Computed values

[PBEsol] Si: the Si(001) surface with 1 As, 2 Cl and 2 H added, structure 8a2f9e: total energy change from the initial state = -3.74 eV